Calculated properties

CuAl₂ (copper dialuminide) (I4/mcm), randomly distributed substitutional Cl on Al sites, c = 2.9/100 per lattice site, or 4% relative to Al sites only
functional: r2SCAN on PBEsol geometries
remark: many defects may have changed form on relaxing
approx. Cu share of PDOS(EF): 54 %
approx. Al share of PDOS(EF): 43 %
approx. Cl share of PDOS(EF): 2 %